DFT results

crystal & symmetry & theory & remark & mixing energy relative to TiNbGeSi3 and TiZrGeSi3 in the C222 structure [meV atom⁻¹] \\
\hline
Ge2NbSi6Ti2Zr & C222, no. 21 & PBE & doubtful: it includes the strain energy of another functional's geometry & -2.799 \\